Computed values

r2SCAN+rVV10 run on α-cristobalite SiO2(101) with 4.9 single silanols per nm², loss peak (mostly the Si-O stretch of O bonded to Hf and Si) in the infrared difference spectrum (after less before, reacting groups only, field normal to the surface, 20 cm-1 line width) of the step O-HfCl3* + H → O-HfCl2* + HCl (earlier: HfCl4 binds at O-H and loses Cl as HCl), 1.6 nm² cell (remark: such values missed their lab check in r2SCAN+rVV10; the product may have lower forms) finished: harm. freq. = 1026 cm^-1
RPBE run on a single Mg adatom on Ru(0001), with a full layer of H in fcc hollows (remark: the same calculation in r2SCAN+rVV10 missed its lab check on metal adatoms) finished: adatom adsorption energy, E_ads = E(slab+atom) − E(slab) − E(atom) = -0.893 eV
GGA-PBEsol run on lattice diffusion of Si in Ir (remark: the same calculation in r2SCAN missed its lab check) finished: total activation energy for diffusion = 3.60 eV
PBE0-D3(BJ) on r2SCAN+rVV10 geometries run on amorphous SiOCN with 11 at.% H (Si40O40N18C10H14 model), reaction Si-C + HBr → Si-Br + H-C of one molecule with one Si-C bond, at one 1.86 Å bond picked as typical, with the attacked Si bonded to 2 O, 1 N and 1 C, and the leaving C to 2 H and 2 Si at angles of 109°, 110° and 112° to the bond (remark: not checked against measurements; the glass is a bond-switching model) finished: ΔE(free molecule + empty glass → pre-reaction complex) = -0.64 eV